We ran hybrid DFT (HSE06) on sillenite-type Bi12TiO20(100) (outermost layer 2 O, subsurface 4 Bi, from the bulk band edges) and found that its CBM depth below vacuum is 2.6 eV.
When MgCrF6(01-12) in R-3 (outermost layer F, subsurface 2 F) is calculated with r2SCAN+U, the site-projected magnetic moment of the outermost Cr atoms is 1.57 Bohr magnetons.
When Bi4MnS7(001) in C2/m (outermost layer S, subsurface Bi) is calculated with DFT (r2SCAN), the mean surface excess energy per unit area is 0.19 J/m^2 and the average isotropic surface stress (positive = tensile) is -0.1 N/m.
When YCuS2(100) in Pnma (outermost layer CuS, subsurface Y, from the bulk band edges) is calculated with hybrid DFT (HSE06), the E_vac − E_VBM is 6.8 eV.
When the (103) surface of HoFe2Ge2 in I4/mmm (ending in Fe over Ge) is calculated with DFT (r2SCAN) (remark: 4f moments left out), the site-projected magnetic moment of the outermost Fe atoms is 2.71 Bohr magnetons.
We ran PBE0 on Ti on Al's site next to interstitial H in alpha-Al2O3 in R-3c and found that its trap level E_t − E_v (2+/1+) is 3.92 eV, its trap level E_t − E_v (1+/0) is 4.57 eV, its acceptor ionization energy (0/1-) is 5.95 eV and its trap level E_t − E_v (1-/2-) is 7.54 eV.
When the (01-15) surface of Ba2La2CoTe2O12 in R-3 (ending in O (out of TeO3) over LaO2, Ba, O, TeO2 (out of TeO3), Co, TeO3, O, Ba, LaO2, LaO2, Ba, O, TeO3 and Co) is calculated with r2SCAN+U, the site-projected magnetic moment of the outermost Co atoms is 2.46 Bohr magnetons.
We ran DFT (r2SCAN) on a random alloy of Sc5Si2.25Sn0.75 in P63/mcm and found that its ΔE_mix is 16.6 meV atom⁻¹, its Ω (regular solution model) is 0.236 eV per shared site, its mass density is 3.80 g cm⁻³ and its volume in excess of the Vegard's law prediction is 0.1 %.
When the (130) surface of Ba4In6O13 in Iba2 (ending in O over InO, O and Ba) is calculated with DFT (r2SCAN), the shift of the outer O atoms toward the vacuum, relative to the slab midplane is 0.16 angstrom.
We ran r2SCAN with HSE06 band edges on a niobium vacancy defect (VNb) in M-yttrium orthoniobate and found that its trap level E_t − E_v (1-/2-) is 2.34 eV and its trap depth E_c − E_t (1-/2-) is 2.90 eV.
We ran hybrid DFT (HSE06) on interstitial molybdenum diffusion in zincblende zinc(II) selenide (+3 charge state, unpaired electrons: 3) and found that its ΔE_m for 3D migration is 1.56 eV.
When interstitial hydrogen (H_i) in Au3ScO6 in P-1 is calculated with r2SCAN with HSE06 band edges (remark: further charges may be stable), the unpaired-spin count for q = +1 is 0.00 and the unpaired-spin count for q = 0 is 1.
We ran hybrid DFT (HSE06) on Si on Te's site in alpha-GeTe in R3m (remark: further charges may be stable) and found that its acceptor ionization energy (0/1-) is 0.00 eV, its trap depth E_c − E_t (0/1-) is 0.73 eV, its trap level E_t − E_v (1-/2-) is 0.00 eV and its trap depth E_c − E_t (1-/2-) is 0.73 eV.
When the (11-1) surface of Mg2Cd2Te3Se in C2 (ending in MgCdTeSe over Mg, from the bulk band edges) is calculated with hybrid DFT (HSE06), the E_vac − E_VBM is 6.0 eV.
We ran r2SCAN with HSE06 band edges on substitutional tellurium on the arsenic site (TeAs) in ZnAs2 (zinc diarsenide) in P21/c (Wyckoff 4e, fractional coordinates (0.39, 0.58, 0.72), defect formation energy minimized over allowed chemical potentials) and found that its E_form at the VBM (q = +1) is 0.63 eV, its E_form at the VBM (q = 0) is 1.19 eV and its E_form at the VBM (q = -1) is 1.97 eV.
When substitutional iron on the zinc site (FeZn) in Bi6ZnO7(PO4)2 in C2 is calculated with r2SCAN with HSE06 band edges, the trap level E_t − E_v (1-/2-) is 3.71 eV and the trap depth E_c − E_t (1-/2-) is 0.35 eV.
We ran r2SCAN+rVV10 with HSE06 band edges on Se on Si's site in SiSe2 in I4/mcm (in the growth that favours it most) (remark: further charges may be stable) and found that its formation energy for E_F in the middle of the band gap is 1.65 eV.
We ran DFT (r2SCAN) on a dilute Ag solute in NbP in I41md (remark: it replaces Nb; with a chemical potential of -2.11 eV for the replaced atom) and found that its dissolution energy from the elemental solute is 2.38 eV.
We ran r2SCAN with HSE06 band edges on interstitial hydrogen (H_i) in Ag10Si3S11 in P-1 and found that its trap level E_t − E_v (1+/1-) is 1.23 eV and its trap depth E_c − E_t (1+/1-) is 0.78 eV.
We ran r2SCAN+rVV10 with HSE06 band edges on As on Se's site in Bi2Se3 in C2/m (site 4i at 0.17 0 0.14) and found that its trap level E_t − E_v (1+/1-) is 0.28 eV and its trap depth E_c − E_t (1+/1-) is 0.56 eV.
When the scandium-oxygen pair (ScAl–ON) in wurtzite aluminium nitride is calculated with hybrid DFT (HSE06), the net magnetic moment of the defect with charge +1 is 0 Bohr magnetons, the net magnetic moment of the defect with charge 0 is 1 Bohr magnetons and the net magnetic moment of the defect with charge -1 is 0 Bohr magnetons.
We ran DFT (r2SCAN) on Cu3PO4 (cuprous phosphate) in P-3m1 and found that its energy above the convex hull is 98 meV atom⁻¹, its E_coh per atom is 4.56 eV atom⁻¹ and its mass density is 5.22 g cm⁻³.
When substitutional molybdenum on the arsenic site (MoAs) in TiAs2O7 (titanium pyroarsenate) in C2/c is calculated with r2SCAN with HSE06 band edges, the FWHM at 300 K of the luminescence from hole capture by a centre of charge 0 is 0.73 eV.
When S vacancy in LaSbS2Br2 in P21/c (site 4e at 0.16 0.07 0.81) is calculated with hybrid DFT (HSE06), the trap level E_t − E_v (2+/1+) is 1.23 eV, the trap depth E_c − E_t (2+/1+) is 1.76 eV, the trap level E_t − E_v (1+/0) is 1.36 eV and the donor ionization energy (1+/0) is 1.63 eV.
When a random alloy of Cu2Cd0.25Zn0.75GeSe4 in I-42m is calculated with DFT (r2SCAN), the heat of formation is -0.4 eV atom⁻¹.
We ran r2SCAN with HSE06 band edges on Ni on Si's site in Si2ON2 in Cmc21 (remark: further charges may be stable) and found that its FWHM at 300 K of the luminescence from hole capture by a centre of charge -2 is 0.65 eV.
We ran DFT (r2SCAN) on a neutral fluorine vacancy defect (VF) in InGaF4 in C2/c (at (0.11, 0.37, 0.92), Wyckoff 8f, μ_F at the F-rich limit) and found that its formation energy is 5.2 eV.
When a niobium vacancy defect (VNb) in GaNbO4 (gallium orthoniobate) in C2/m is calculated with r2SCAN with HSE06 band edges (remark: further charges may be stable), the trap level E_t − E_v (3+/0) is 1.16 eV, the trap depth E_c − E_t (3+/0) is 3.96 eV, the acceptor ionization energy (0/1-) is 2.08 eV, the trap depth E_c − E_t (0/1-) is 3.04 eV, the trap level E_t − E_v (1-/2-) is 2.89 eV and the trap depth E_c − E_t (1-/2-) is 2.23 eV.
We ran r2SCAN with HSE06 band edges on substitutional titanium on the niobium site (TiNb) in CuNbS3 in Pnma (at the allowed chemical potentials that minimize its formation energy) and found that its E_form at the VBM (q = +1) is 0.84 eV, its E_form at the VBM (q = 0) is 0.75 eV and its E_form at the VBM (q = -1) is 0.79 eV.
We ran DFT (r2SCAN) on the fluorine-fluorine pair (F_i–F_i) in InGaZnO4 (indium gallium zinc oxide) in P2/m (ordered alloy) (remark: F_i can rearrange into a lower defect) and found that its binding energy of the complex (F_i (q = 0) + F_i (q = 0) -> (F_i–F_i) (q = 0), energy cost of separating the pair) is 1.92 eV and its binding energy of the complex (F_i (q = -1) + F_i (q = -1) -> (F_i–F_i) (q = -2), energy cost of separating the pair) is 0.47 eV.
We ran DFT (r2SCAN) on Mg on Hf's site next to Sr on Hf's site in HfO2 in Pca21 (remark: the host may rearrange around Mg_Hf–Sr_Hf(-2)) and found that its trap level E_t − E_v (2-/4-) is 1.22 eV.
We ran DFT (r2SCAN) on a random solid solution of Cr0.75Fe2.25C in Pnma and found that its ΔE_mix is 26.9 meV atom⁻¹, its Ω (regular solution model) is 0.191 eV per shared site, its net spin moment m_s is 1.20 μB/atom, its mass density is 7.51 g cm⁻³ and its volume in excess of the Vegard's law prediction is 1.2 %.